* Sn substituting for Co at the Σ11 (113)[1-10] symmetric tilt grain boundary in fluorite CoSi2, 1.07 solute atoms per nm²: DFT (PBEsol) (remark: not checked against measurements) segregation energy from the same sort of site in bulk CoSi2 (negative if bound) (most stable site) -0.98 eV
* zinc-blende gallium(III) antimonide (No. 216), point defect C(Ga), charge +1, no free-carrier scattering: r2SCAN + T-matrix and Boltzmann transport (remark: this method missed its lab check on dopants that give free carriers; the defect's scattering is probably a little low) threshold defect concentration (lowering the lattice thermal conductivity at 300 K by 10%) 2.1e+19 cm⁻³, threshold defect concentration (lowering the lattice thermal conductivity at 300 K by 50%) 3.6e+20 cm⁻³
* α-cristobalite SiO2(101) with 4.9 Si-H per nm², etch step (*O)3SiH + HF(g) + HF(g) → (*O)2SiHF + *OH + HF(g) (HF breaking the Si-O back bond, with a second HF as the proton's relay), 1.63 nm² cell: HSE06-D3(BJ)//r2SCAN+rVV10 with a CCSD(T) cluster correction (remark: not checked against measurements; a better way to the gas may need less) desorption energy of the gaseous product 0.31 eV
* wurtzite gallium mononitride, point defect Ge(Ga), charge +1, no free-carrier scattering, 1e20 defects/cm³, 300 K, relaxation-time approximation: HSE06 (partly with r2SCAN force constants) + T-matrix and Boltzmann transport (remark: the same calculation in r2SCAN missed its lab check on dopants that give free carriers; the defect's scattering is probably a little low) phonon frequency (below which 50% of the heat is carried) 2.9 THz, phonon mean free path (below which 50% of the heat is carried) 550 nm